Simulation summary

compound & symmetry & functional & result \\
\hline
Ca1 Cu2 Zn2 & I4/mmm & r²SCAN & average QTAIM atomic volume of Ca 13.9 Å^3; average QTAIM atomic volume of Cu 19.0 Å^3; average QTAIM atomic volume of Zn 17.2 Å^3 \\
Ga2 La8 Si1 & C2/m & r²SCAN & average QTAIM atomic volume of La 29.4 Å^3; average QTAIM atomic volume of Ga 33.7 Å^3; average QTAIM atomic volume of Si 33.2 Å^3 \\
Ba2 Cu1 Pt4 Sb3 & P$\bar{4}$m2 & r²SCAN & average QTAIM atomic volume of Ba 24.7 Å^3; average QTAIM atomic volume of Pt 25.0 Å^3; average QTAIM atomic volume of Cu 15.1 Å^3; average QTAIM atomic volume of Sb 22.3 Å^3 \\
In3 Y8 Zn1 & P6$_{3}$mc & r²SCAN & average QTAIM atomic volume of Y 20.7 Å^3; average QTAIM atomic volume of Zn 37.1 Å^3; average QTAIM atomic volume of In 44.2 Å^3 \\
ilmenite-type nickel titanate & - & r2SCAN+U & average QTAIM atomic volume of Ni 8.8 Å^3; average QTAIM atomic volume of Ti 6.9 Å^3; average QTAIM atomic volume of O 11.7 Å^3 \\
Pd3 Pt4 Ti1 & I4/mmm & r²SCAN & average QTAIM atomic volume of Ti 8.7 Å^3; average QTAIM atomic volume of Pd 14.4 Å^3; average QTAIM atomic volume of Pt 17.1 Å^3 \\
Ca1 Co1 O6 Te1 & C2 & r2SCAN+U & average QTAIM atomic volume of Ca 12.3 Å^3; average QTAIM atomic volume of Co 6.7 Å^3; average QTAIM atomic volume of Te 8.5 Å^3; average QTAIM atomic volume of O 13.8 Å^3 \\
Cl8 Cs3 Pb1 Tl3 & R$\bar{3}$m & r2SCAN+rVV10 & average QTAIM atomic volume of Cs 38.4 Å^3; average QTAIM atomic volume of Tl 33.3 Å^3; average QTAIM atomic volume of Pb 24.3 Å^3; average QTAIM atomic volume of Cl 35.1 Å^3 \\
Fe1 Nb1 Ti3 & C2/m & r²SCAN & average QTAIM atomic volume of Ti 13.7 Å^3; average QTAIM atomic volume of Nb 21.7 Å^3; average QTAIM atomic volume of Fe 17.2 Å^3 \\
Sb2 Sr1 Zn2 & P$\bar{3}$m1 & r2SCAN+rVV10 & average QTAIM atomic volume of Sr 20.3 Å^3; average QTAIM atomic volume of Zn 17.9 Å^3; average QTAIM atomic volume of Sb 38.9 Å^3 \\
Ag2 Cl9 K3 Sn1 & P$\bar{3}$m1 & r2SCAN+rVV10 & average QTAIM atomic volume of K 24.2 Å^3; average QTAIM atomic volume of Ag 17.5 Å^3; average QTAIM atomic volume of Sn 13.1 Å^3; average QTAIM atomic volume of Cl 32.0 Å^3 \\
C$_{12}$H$_{12}$N$_{4}$ & P2$_{1}$/c & r2SCAN+rVV10 & average QTAIM atomic volume of C 8.3 Å^3; average QTAIM atomic volume of H 6.5 Å^3; average QTAIM atomic volume of N 14.5 Å^3 \\
As4 Cd1 In4 S1 & R3m & r2SCAN+rVV10 & average QTAIM atomic volume of Cd 22.5 Å^3; average QTAIM atomic volume of In 23.0 Å^3; average QTAIM atomic volume of As 32.6 Å^3; average QTAIM atomic volume of S 30.8 Å^3 \\
Ni3 Sc1 Zr2 & P4/mmm & r²SCAN & average QTAIM atomic volume of Sc 11.2 Å^3; average QTAIM atomic volume of Zr 14.3 Å^3; average QTAIM atomic volume of Ni 19.0 Å^3 \\
Ca1 Ge2 Pt3 & C2/m & r²SCAN & average QTAIM atomic volume of Ca 13.0 Å^3; average QTAIM atomic volume of Pt 21.3 Å^3; average QTAIM atomic volume of Ge 14.9 Å^3 \\
Au1 Bi2 Mg6 & P$\bar{6}$2m & r²SCAN & average QTAIM atomic volume of Mg 7.9 Å^3; average QTAIM atomic volume of Au 54.6 Å^3; average QTAIM atomic volume of Bi 54.1 Å^3 \\
C6H15Cu6NS5 & P-1 & r2SCAN+rVV10 & average QTAIM atomic volume of N 20.7 Å^3; average QTAIM atomic volume of H 6.2 Å^3; average QTAIM atomic volume of Cu 14.6 Å^3; average QTAIM atomic volume of C 11.0 Å^3; average QTAIM atomic volume of S 21.1 Å^3 \\
Ni1 S4 Sc6 & Cmcm & r²SCAN & average QTAIM atomic volume of Ni 31.5 Å^3; average QTAIM atomic volume of Sc 12.2 Å^3; average QTAIM atomic volume of S 24.3 Å^3 \\
CaMnRh & P4/nmm & r²SCAN & average QTAIM atomic volume of Ca 15.0 Å^3; average QTAIM atomic volume of Mn 14.2 Å^3; average QTAIM atomic volume of Rh 32.3 Å^3 \\
Ag1 I5 Tl3 & P$\bar{6}$2c & r2SCAN+rVV10 & average QTAIM atomic volume of Tl 30.5 Å^3; average QTAIM atomic volume of Ag 20.1 Å^3; average QTAIM atomic volume of I 40.1 Å^3 \\
Cl2 I1 K1 O2 & Cmcm & r2SCAN+rVV10 & average QTAIM atomic volume of K 20.5 Å^3; average QTAIM atomic volume of I 19.1 Å^3; average QTAIM atomic volume of Cl 34.8 Å^3; average QTAIM atomic volume of O 18.8 Å^3 \\
Ba4 Ca1 Cu3 O9 & Pm$\bar{3}$n & r²SCAN & average QTAIM atomic volume of Ba 23.2 Å^3; average QTAIM atomic volume of Ca 10.3 Å^3; average QTAIM atomic volume of Cu 12.6 Å^3; average QTAIM atomic volume of O 13.4 Å^3 \\
cesium beryllium phosphate & Pnma & r²SCAN & average QTAIM atomic volume of Cs 33.3 Å^3; average QTAIM atomic volume of Be 1.4 Å^3; average QTAIM atomic volume of P 2.6 Å^3; average QTAIM atomic volume of O 15.4 Å^3 \\
F12 Ni1 Rh2 & P$\bar{1}$ & r2SCAN+U+rVV10 & average QTAIM atomic volume of Ni 8.4 Å^3; average QTAIM atomic volume of Rh 9.6 Å^3; average QTAIM atomic volume of F 12.8 Å^3 \\
B6 Fe1 Rh12 & Im$\bar{3}$ & r²SCAN & average QTAIM atomic volume of Fe 10.5 Å^3; average QTAIM atomic volume of Rh 14.2 Å^3; average QTAIM atomic volume of B 6.0 Å^3 \\
Li3ScI6 & C2 & r2SCAN+rVV10 & average QTAIM atomic volume of Li 4.1 Å^3; average QTAIM atomic volume of Sc 11.4 Å^3; average QTAIM atomic volume of I 48.2 Å^3 \\
O10 Sn3 Ti2 & Cmm2 & r²SCAN & average QTAIM atomic volume of Ti 6.9 Å^3; average QTAIM atomic volume of Sn 9.8 Å^3; average QTAIM atomic volume of O 12.8 Å^3 \\
In2 K2 O6 Pb1 & C2/m & r²SCAN & average QTAIM atomic volume of K 19.3 Å^3; average QTAIM atomic volume of Pb 14.3 Å^3; average QTAIM atomic volume of In 12.2 Å^3; average QTAIM atomic volume of O 15.7 Å^3 \\
Ga2 O7 Sr4 & P2$_{1}$/c & r²SCAN & average QTAIM atomic volume of Sr 17.1 Å^3; average QTAIM atomic volume of Ga 9.0 Å^3; average QTAIM atomic volume of O 16.2 Å^3 \\
P1 S5 Y6 & C2/m & r²SCAN & average QTAIM atomic volume of Y 15.2 Å^3; average QTAIM atomic volume of P 29.4 Å^3; average QTAIM atomic volume of S 27.3 Å^3 \\
Mn1 Np1 S4 Tl1 & P2$_{1}$/m & r²SCAN & average QTAIM atomic volume of Tl 31.2 Å^3; average QTAIM atomic volume of Mn 11.2 Å^3; average QTAIM atomic volume of Np 19.4 Å^3; average QTAIM atomic volume of S 27.2 Å^3 \\
Ga1 In2 Sc1 & P4/mmm & r²SCAN & average QTAIM atomic volume of Sc 12.7 Å^3; average QTAIM atomic volume of In 24.1 Å^3; average QTAIM atomic volume of Ga 22.4 Å^3 \\